DFT results

## amorphous InGaZnO4 with an amorphous Al2O3 overlayer, O atom (bonded to 2 Al at 1.72 Å with an angle of 133°; 2.8 Å from the defect's centre; 2.1 Å into the amorphous Al2O3 from the interface) at an O vacancy with added N (charge -1; 1.8 Å into the amorphous Al2O3 from the interface) in a stack
HSE06 ΔSCF results
remark: atoms' shifts narrowly missed their lab check; one small model of the interface
O 1s binding energy shift with respect to the same atom without the defect: -0.66 eV